First-principles data

substitutional hafnium impurity on a host site 0.7 Å below the stepped (321) face of molybdenum by BEEF-vdW on rescaled rev-vdW-DF2 geometries (remark: the same calculation in rev-vdW-DF2 missed its lab check on pure metals) => Hf_Mo defect formation energy with chemical potentials from solid Hf and solid Mo -0.92 eV, energy of the impurity at this site relative to the same kind of site 4.0 Å deep (negative means more stable here) -0.50 eV